Simulation summary

α-Ga2O3 (R-3c) doped with F on 4.17% of the O sites (2.6×10²¹ cm⁻³), neutral dopants on a regular lattice, r2SCAN cell of the dopant-free crystal, SOC off by HSE06 on r2SCAN geometries (remark: not checked against measurements) => number of conduction-band electrons per donor 1, calculated energy gap of the pure host crystal 4.616 eV